At the PBEsol level, a sheet of SnGePCl (+2.25% biaxial strain in its plane) shows a conduction band minimum below the vacuum level of 4.43 eV.